DFT results

| Crystal | Space group | System | Functional | Result |
|---|---|---|---|---|
| TaMo2S3Se3 | Cm | two-dimensional crystal, 2 layers | HSE06+D3(BJ) | theoretical E_gap 0.00 eV |
| In2Al3PSb4 | Imm2 | substitutional germanium on the antimony site (site 2 of 4), 1 in 20 | DFT-r2SCAN | lattice parameter along the a axis 4.337 Å; lattice constant b 4.344 Å; cell length c 31.06 Å; mean distance between the dopant and its 4 nearest neighbours 2.532 Å; per-atom volume change ΔV/V_0 -0.885 % |